La2S3 (space group No. 62); r²SCAN+rVV10; ρ 4.98 g/cm³; energy relative to the most stable decomposition products -77 meV atom⁻¹; cohesive energy (E_coh) 6.08 eV atom⁻¹; vs measured: density = 5 g/cm³ (orthorhombic); La2S3 (phase not stated): cohesive energy = 683.6 kcal/mol, or 5.9288 eV per atom
Sr4Hf3TiO12 (space group P-1); r²SCAN; ρ 7.07 g/cm³; energy relative to the most stable decomposition products 12 meV atom⁻¹; cohesive energy (E_coh) 6.84 eV atom⁻¹
ZrGe2 (space group No. 63); r²SCAN; ρ 7.17 g/cm³; energy relative to the most stable decomposition products -43 meV atom⁻¹; cohesive energy (E_coh) 5.11 eV atom⁻¹; DOS(E_F) 0.26 per eV per atom
Ni6Co7 (space group No. 166); r²SCAN; ρ 8.80 g/cm³; energy relative to the most stable decomposition products 162 meV atom⁻¹; cohesive energy (E_coh) 4.55 eV atom⁻¹; DOS(E_F) 0.89 per eV per atom